{"compound": "K2SiCl6", "space_group": "Fm-3m", "method": "r2SCAN", "E_form [eV atom⁻¹]": -1.73}
{"compound": "CaLaIr", "space_group": "I4mm, No. 107", "method": "PBEsol", "E_form [eV atom⁻¹]": -0.36}
{"compound": "LaAgPt2Al2", "space_group": "Cccm, No. 66", "method": "PET-OMat-S (machine-learned potential)", "E_form [eV atom⁻¹]": -0.83}
{"compound": "Ti3Mo2Zr3C8", "space_group": "P3m1, No. 156", "method": "LDA", "remark": "doubtful: it includes the strain energy of another functional's geometry", "E_form [eV atom⁻¹]": 0.02}
{"compound": "CaB2Te4", "space_group": "Cccm, No. 66", "method": "r2SCAN", "E_form [eV atom⁻¹]": -0.32}
{"compound": "KHf2N3", "space_group": "P-3m1, No. 164", "method": "LDA", "remark": "doubtful: it includes the strain energy of another functional's geometry", "E_form [eV atom⁻¹]": -1.99}
{"compound": "CeCo2P2", "space_group": "I4/mmm, No. 139", "method": "LDA", "remark": "doubtful: it includes the strain energy of another functional's geometry", "E_form [eV atom⁻¹]": -1.11}
{"compound": "ZrTiMoPd", "space_group": "F-43m, No. 216", "method": "r2SCAN+D3(BJ)-ATM", "E_form [eV atom⁻¹]": -0.35}